Calculated properties

## MoO* on Mo(110)
rev-vdW-DF2 results
shortest Mo(adsorbate)–Mo(surface) bond length: 2.40 angstrom
smallest bond length between O of the adsorbate and Mo of the surface: 2.12 angstrom
Mo–O bond distance in the adsorbate: 2.17 angstrom